formula; symmetry; system; experiment; functional; remark; result
CsSb2S4; #2; -; -; r²SCAN's bands fitted to HSE06's (with spin-orbit coupling); -; band gap of the bands used, in HSE06 with spin-orbit coupling 1.91 eV
ZnMgS2; #33; -; -; HSEsol; -; computed band gap 3.94 eV
Ti3GeC2; P63/mmc; -; -; DFT (r2SCAN); -; "spin polarisation of the current, negative for the minority spin 0.00 %; lowest plasma frequency of any direction 4.03 eV; highest plasma frequency of any direction 4.37 eV; resistivity times mean free path 15.6 10⁻¹⁶ Ω m²; resistivity times mean free path, along the best axis 14.9 10⁻¹⁶ Ω m²; resistivity times mean free path, along the worst axis 17.0 10⁻¹⁶ Ω m²"
In2IrLa5; #55; (201) face; -; r²SCAN+rVV10; -; work function 3.21 eV
LiNbO3-type zinc tin trioxide; -; -; band gap = 3.4 eV; HISS; -; "computed band gap by HISS 4.20 eV; computed excess of the least direct gap over the band gap by HISS 0.00 eV"
SiTeS; #14; temperature: 600, bands: hse06, doping: 19; -; Boltzmann transport at a constant relaxation time (r²SCAN's bands fitted to HSE06's, with spin-orbit coupling); -; "Seebeck coefficient with 10¹⁹ holes per cm³ at 600 K from the bands alone 564 μV/K; conductivity mass with 10¹⁹ holes per cm³ at 600 K 3.83 mₑ; complexity factor with 10¹⁹ holes per cm³ at 600 K 1.1; peak power factor with holes at 600 K for 10 fs 19.2 μW/(cm K²); peak power factor with holes at 600 K for 10 fs along the best axis 24.7 μW/(cm K²); ratio of the best axis's peak power factor with holes at 600 K to the worst axis's at that doping 1.6"
PbMg2O4; Pbam; -; -; DFT (r2SCAN); -; "density 6.63 g/cm³; energy above competing phases 126 meV/atom; cohesive energy 4.52 eV/atom"
Ni6SiAs; #63; (110) face, non-spin-polarized; -; DFT (r2SCAN); -; surface energy 1.74 J/m²
GdAl22O34; P-1; -; -; DFT (r2SCAN); -; energy of formation -3.25 eV per atom
In4NiPr; #63; -; -; DFT (r2SCAN); 4f levels left out; computed band gap 0.00 eV
NiTiP2; #62; -; -; r²SCAN, for the best-conducting or the mean polarisation; above a zero of ε1 at 1.31 eV that is too damped to count; energy of the lowest plasmon for the best-conducting or the mean polarisation 21.52 eV
TiCa4N4; #2; -; -; hybrid DFT (HSE06); -; computed band gap 2.49 eV
Ga2CaH2; #164; -; -; rev-vdW-DF2; -; "density 4.25 g/cm³; energy above competing phases 2 meV/atom; states at Fermi level 0.05 per eV per atom"
Pd5Te2; C2/c; -; -; DFT (r2SCAN); -; "density 10.22 g/cm³; energy above competing phases 94 meV/atom; cohesive energy 3.79 eV/atom; states at Fermi level 0.59 per eV per atom"
strontium pyroantimonate weberite; -; -; -; QSGW; -; least direct gap by QSGW 5.62 eV
YMg2In3; Cmmm; -; -; DFT (r2SCAN); -; "density 5.66 g/cm³; energy above competing phases 15 meV/atom; states at Fermi level 0.38 per eV per atom"